[r2SCAN] Sc4AlN5 (110) surface (space group I4/mmm), 6.6 Å film: conduction band minimum below the vacuum level = 2.79 eV
[PBE] HfZrSiGeO8 (space group I-4m2): crystallographic density D_x = 5.981 g/cm^3, avg. NN distance r_NN = 1.774 Å, cell length a = 6.702 Å, c-axis length = 6.161 Å, average bond length from Si to its 4 closest atoms = 1.649 Å, average bond length from Ge to its 4 closest atoms = 1.753 Å
[PBEsol] NbSiAs (space group P4/nmm), Pb(As), 1 in 8: energy of substitution = 1.92 eV
[PBEsol] Ca12N4AsP3 (space group Pm): orientationally averaged effective hole mass (harmonic average) = 0.375 m0, mixing energy relative to Ca3NAs and Ca3NP in the Pnma structure = 1.638 meV atom⁻¹